[HSE06] Cu4Hf2Se5S (Pm) (remark: doubtful: it includes the strain energy of another functional's geometry): mixing energy relative to Cu2HfS3 and Cu2HfSe3 in the P21/m structure = -1.709 meV/atom